Simulation summary

[DD-r²SCAN] monoclinic HfO2 (space group P21/c), interstitial Fe, net spin 3 μB at charge +1 and 2 μB at charge 0 (remark: such values missed their lab check): vertical photoionization energy for electron emission from charge state 0 = 2.44 eV